Formula & Case & Theory & Shortest Fe–Se bond length, q = +2 [Å] & Shortest Fe–Se bond length, q = +1 [Å] \\
\hline
cadmoselite (CdSe) & Fe at an interstitial site (Feᵢ) & HSE06 hybrid DFT & 2.42 & 2.45 \\